Simulation summary

cadmium mercury magnesium oxide (Cd3HgMg2O6) (P1) / MS0 (remark: doubtful: it includes the strain energy of another functional's geometry) / mixing energy relative to Hg2MgO3 and Cd2MgO3 in the Cmc21 structure -2.314 meV/atom
cadmium mercury magnesium oxide (CdHg3Mg2O6) (P1) / HSE (remark: doubtful: it includes the strain energy of another functional's geometry) / mixing energy relative to Hg2MgO3 and Cd2MgO3 in the Cmc21 structure -1.230 meV/atom